Os₃Ti₃V₂ (space group R3̄m), (101̄0) slab | r²SCAN | surface energy γ: 3.08 J/m2
Ag₂BiIO₆ (space group R3̄), (011̄2) slab | r2SCAN+rVV10 | surface energy γ: 0.82 J/m2
BOs₃Pa (space group Pm3̄m), (100) slab | r²SCAN | surface energy γ: 2.70 J/m2
Ba₂IP (space group R3̄m), (101̄4) slab | r²SCAN | surface energy γ: 0.32 J/m2
Ga₂Pd₃PtSc₂ (space group Pmc2₁), (012) slab | r²SCAN | surface energy γ: 1.42 J/m2
InGeTe3 (space group P-31m), (0001) surface | r2SCAN+rVV10 | surface energy γ: 0.14 J/m2
As₂BaHg₂O₈ (space group P1̄), (101) slab | r²SCAN | surface energy γ: 0.32 J/m2
Bi₃In₃Na₂ (space group P3m1), (011̄3) slab | r²SCAN | surface energy γ: 0.38 J/m2
HfTi2 (space group P6/mmm), (21-30) surface | r²SCAN | surface energy γ: 2.22 J/m2
AlBN₂ (space group I4̄2d), (102) slab | r²SCAN | surface energy γ: 2.10 J/m2
As₂BaCoFe (space group I4̄m2), (001) slab | r²SCAN | surface energy γ: 0.65 J/m2
Lu₂OsReRu₈Sn₅Ta₃ (space group I4̄m2), (118) slab | r²SCAN | surface energy γ: 2.26 J/m2
PbCrO4 (space group P21/c), (120) surface, no spin | r2SCAN+rVV10 | surface energy γ: 0.43 J/m2
B₄C (boron carbide) (space group Cmc2₁), (100) slab | r²SCAN (remark: may be polar) | surface energy γ: 3.55 J/m2
MoOs₆Re (space group P6̄m2), (101̄3) slab | r²SCAN | surface energy γ: 3.49 J/m2
BiNaO₆Tc₂ (space group Pmn2₁), (110) slab | r2SCAN+rVV10 | surface energy γ: 1.75 J/m2
ScBO₃ (scandium borate) (space group P2₁), (100) slab | r²SCAN | surface energy γ: 0.35 J/m2
AlBaO₆RuSr (space group F4̄3m), (311) slab | r²SCAN (remark: may be polar) | surface energy γ: 1.44 J/m2
Fe₆TaTi (space group R3̄m), (101̄4) slab | r²SCAN | surface energy γ: 2.59 J/m2
SnGeS2 (space group P21), (001) surface | r²SCAN | surface energy γ: 0.23 J/m2
AgF₃ (silver trifluoride) (space group P6₁22), (101̄1) slab | r²SCAN (remark: may be polar) | surface energy γ: 0.30 J/m2
Cs3Sc3Ti2S10 (space group Cm), (100) surface | r2SCAN+rVV10 | surface energy γ: 0.41 J/m2
MgCN₂ (magnesium cyanamide) (space group Pnma), (100) slab | r2SCAN+rVV10 | surface energy γ: 0.74 J/m2
Cl₆Cu₂Ni (space group C2/m), (201) slab | r2SCAN+U | surface energy γ: 0.04 J/m2
Al₃Co₂FeMn (space group I4mm), (001) slab | r²SCAN | surface energy γ: 1.89 J/m2
LaMoO3 (space group Pnma), (010) surface | r²SCAN | surface energy γ: 1.44 J/m2
BaSbTe₃ (space group P2₁2₁2₁), (001) slab | r²SCAN | surface energy γ: 0.32 J/m2
B₃LaMnSi (space group I4/mmm), (116) slab | r²SCAN | surface energy γ: 1.49 J/m2
ordered TlSn₀.₅Ge₀.₅Te₂ (space group I4̄2m), (100) slab | r²SCAN | surface energy γ: 0.16 J/m2
TiFeIrSi (space group F-43m), (311) surface | r²SCAN | surface energy γ: 2.35 J/m2
Se₂TeZn₃ (space group I4̄m2), (100) slab | r2SCAN+rVV10 | surface energy γ: 0.49 J/m2
C₆CaFe₃La₂ (space group Amm2), (102) slab | r²SCAN | surface energy γ: 1.31 J/m2